DFT results

PET-OMat-S (machine-learned potential) run on Y3Sc2GaN6 [P3m1] finished: elastic stiffness c44 = 76.74 GPa, ν (Hill average) = 0.309, polycrystalline P-wave velocity = 6.961 km/s, polycrystalline transverse sound velocity = 3.662 km/s, θD^el = 521.0 K
PET-MAD-S 1.6 (machine-learned potential) run on KSnAs [P3m1] finished: elastic stiffness c44 = 15.64 GPa, ν (Hill average) = 0.262, polycrystalline P-wave velocity = 3.496 km/s, polycrystalline transverse sound velocity = 1.985 km/s, θD^el = 208.0 K
PET-OMAD-S (machine-learned potential) run on LaBiO2Cl2 [P4mm] finished: elastic stiffness c44 = 22.64 GPa, ν (Hill average) = 0.301, polycrystalline P-wave velocity = 3.654 km/s, polycrystalline transverse sound velocity = 1.948 km/s, θD^el = 243.4 K
MACE-MPA-0+D3(BJ) (machine-learned potential) run on ZnIn2SnN4 [I-4] finished: elastic stiffness c44 = 81.65 GPa, ν (Hill average) = 0.326, polycrystalline P-wave velocity = 5.643 km/s, polycrystalline transverse sound velocity = 2.868 km/s, θD^el = 391.1 K
EAM (force field) run on Ta2W3Ti2 [R-3m] finished: elastic stiffness c44 = 77.95 GPa, ν (Hill average) = 0.309, polycrystalline P-wave velocity = 4.769 km/s, polycrystalline transverse sound velocity = 2.507 km/s, θD^el = 325.3 K
PET-MAD-S 1.6 (machine-learned potential) run on KGaSi [P-6m2] finished: elastic stiffness c44 = 17.35 GPa, ν (Hill average) = 0.189, polycrystalline P-wave velocity = 5.093 km/s, polycrystalline transverse sound velocity = 3.154 km/s, θD^el = 347.1 K
DFT (PBEsol) run on TaRuP [F-43m] finished: elastic stiffness c44 = 90.57 GPa, ν (Hill average) = 0.355, polycrystalline P-wave velocity = 5.466 km/s, polycrystalline transverse sound velocity = 2.588 km/s, θD^el = 342.6 K
PET-OMAD-S (machine-learned potential) run on V4Cu2CN [P-3m1] finished: elastic stiffness c44 = 80.06 GPa, ν (Hill average) = 0.301, polycrystalline P-wave velocity = 6.537 km/s, polycrystalline transverse sound velocity = 3.488 km/s, θD^el = 522.3 K
DFT (PBEsol) run on CaMgTl2Cl6 [R-3] finished: elastic stiffness c44 = 6.22 GPa
DFT (PBEsol) run on Rb2AgAuTe2 [P-6m2] finished: elastic stiffness c44 = 11.37 GPa, ν (Hill average) = 0.281, polycrystalline P-wave velocity = 2.846 km/s, polycrystalline transverse sound velocity = 1.572 km/s, θD^el = 162.4 K
PET-MAD-S 1.6 (machine-learned potential) run on RbKCdO2 [I4mm] finished: elastic stiffness c44 = 7.91 GPa, ν (Hill average) = 0.318, polycrystalline P-wave velocity = 3.533 km/s, polycrystalline transverse sound velocity = 1.826 km/s, θD^el = 215.2 K
DFT (PBEsol) run on HfAuIn [F-43m] finished: elastic stiffness c44 = 69.00 GPa, ν (Hill average) = 0.301, polycrystalline P-wave velocity = 4.039 km/s, polycrystalline transverse sound velocity = 2.155 km/s, θD^el = 256.7 K
PET-OMat-S (machine-learned potential) run on La2MnSn [R3m] (remark: not the ground state) finished: elastic stiffness c44 = 14.85 GPa, ν (Hill average) = 0.254, polycrystalline P-wave velocity = 2.793 km/s, polycrystalline transverse sound velocity = 1.605 km/s, θD^el = 174.4 K
PET-OMat-S (machine-learned potential) run on In3Al2As4Sb [R3m] finished: elastic stiffness c44 = 24.43 GPa, ν (Hill average) = 0.277, empirical Vickers hardness estimate = 3.956 GPa, polycrystalline P-wave velocity = 4.202 km/s, polycrystalline transverse sound velocity = 2.335 km/s, θD^el = 254.0 K
PET-OMAD-S+D3(BJ) (machine-learned potential) run on Li3TaSSe3 [R3m] (remark: doubtful: it relaxed to a cell whose proportions differ from the given one's by over 8%) finished: elastic stiffness c44 = 11.45 GPa, ν (Hill average) = 0.325, polycrystalline P-wave velocity = 2.176 km/s, polycrystalline transverse sound velocity = 1.108 km/s, θD^el = 125.2 K
r2SCAN meta-GGA run on Ga2S2Se [I41md] finished: elastic stiffness c44 = 24.41 GPa, Γ-point frequency of the computational cell's topmost phonon branch = 396.2 cm-1, ν (Hill average) = 0.217, polycrystalline P-wave velocity = 4.050 km/s, polycrystalline transverse sound velocity = 2.434 km/s, θD^el = 274.4 K